{"formula": "bare Ta(110) slab", "case": "surface Ta atom (bonded to 10 Ta, and to Cl and Hf of the adsorbate; level with the adsorbate-free surface's top heavy atom; one of 2 alike) beside the adsorbed product of the step HfCl4 → HfCl3* + Cl*, coverage 0.81 per nm²", "xc": "RPBE ΔSCF on r²SCAN+rVV10 geometries", "remark": "its lab check passed, but had no case like this; the product may have lower forms", "E_B(Ta 4f7/2) (E_F = 0, calibrated to one experimental line) [eV]": 21.74, "ΔE_B(Ta 4f7/2) relative to the substrate line [eV]": 0.18}